r2SCAN+D3(BJ) gives InAlS3 (Cmc21) a calculated energy band gap of 2.53 eV.
DFT-HSE06 predicts that the (110) surface of IrPtNi3Al5 (P4mm) (t_film = 8.2 Å) has a vacuum work function of 4.87 eV.